Simulation summary

α-cristobalite SiO2(101) with 4.9 single silanols per nm², reaction O-Mo(NtBu)2(NMe2)* + H → O-Mo(NtBu)2* + HNMe2 (ligand's removal by a hydrogen atom; following O-H* + Mo(NtBu)2(NMe2)2 → O-Mo(NtBu)2(NMe2)* + HNMe2; the grafted Mo is bonded to one O of the surface), 1.63 nm² cell; HSE06-D3(BJ)//r²SCAN+rVV10 (remark: not checked against measurements); reaction energy ΔE, separated reactants → separated products -0.73 eV; ΔE$_{rxn}$ from the separated reactants to the adsorbed products, prior to desorption -2.19 eV; energy needed to release the adsorbed product into the gas phase 1.47 eV
dissociation of adsorbed CHCH(O)CHC into adsorbed CCHCH(C)O and H on Ru(0001); optB88-vdW//rev-vdW-DF2 (remark: not checked against measurements); energy change of the surface reaction, each species adsorbed on its own -0.22 eV
CH* + O* → OH* + C* on the Mo(321) surface; optB88-vdW//rev-vdW-DF2 (remark: not checked against measurements); energy change of the surface reaction, each species adsorbed on its own 0.59 eV